| formula | symmetry | theory | shear modulus G [GPa] | Young's modulus (Y) [GPa] | expt. |
|---|---|---|---|---|---|
| Tl2GeO3 | Cmc21 | DFT (r2SCAN) | 14 | 33 | - |
| Sc2SeS2 | Fddd | DFT (r2SCAN) | 39 | 97 | - |
| wurtzite CdS | P63mc | r2SCAN+rVV10 | 16 | 44 | shear modulus 15 GPa (hexagonal, 293 K, polycrystal average from single-crystal data), Young's modulus 45 GPa |
| Gd2W4O15 | P-1 | r2SCAN+U+rVV10 | 33 | 86 | - |
| In8As7P | F-43m | r2SCAN+rVV10 | 29 | 76 | - |
| MgAlBO4 | Pnma | DFT (r2SCAN) | 122 | 299 | - |
| La2ThB2N4 | Immm | DFT (r2SCAN) | 90 | 227 | - |
| Ti4Os5Al | P4/mmm | DFT (r2SCAN) | 140 | 357 | - |
| ZnFeCrO4 | Imma | r2SCAN+U | 77 | 203 | - |
| V13Re2 | P-1 | DFT (r2SCAN) | 55 | 150 | - |
| CaCuIn2 | Cmcm | DFT (r2SCAN) | 36 | 90 | - |
| RbLiBeTe2 | Cmme | r2SCAN+rVV10 | 14 | 35 | - |
| wolframite-type ScTaO4 | P2/c | DFT (r2SCAN) | 79 | 209 | - |
| ZnScGaO4 | P4322 | r2SCAN+rVV10 | 78 | 205 | - |
| Ba3CdGa | Cmcm | r2SCAN+rVV10 | 11 | 27 | - |
| SrSn3S4 | R-3m | r2SCAN+rVV10 | 33 | 83 | - |
| Rb2PtO2 | Immm | DFT (r2SCAN) | 26 | 70 | - |
| ScTiN2 | C2/m | DFT (r2SCAN) | 190 | 456 | - |
| Sc4HfN5 | R-3m | DFT (r2SCAN) | 175 | 417 | - |
| C49 HfGe2 | - | DFT (r2SCAN) | 74 | 185 | - |
| Cr2SiO5 | I41/amd | DFT (r2SCAN) | 114 | 289 | - |
| Cs2ZrO3 | Cmcm | DFT (r2SCAN) | 20 | 52 | - |
| MoO2Br2 | Cc | r2SCAN+D4 | 13 | 34 | - |
| Hf3Ga2 | P4/mbm | DFT (PBEsol) | 76 | 192 | - |